First-principles data

gaseous Al(O2CH), name: (formato)aluminium by ωB97M-V//ωB97X-D3(BJ) (remark: the ion is at best metastable) -> Al 3p character of the excess-electron orbital in the rearranged anion 96 %, root-mean-square radius of the orbital occupied by the excess electron in the rearranged anion 2.9 Å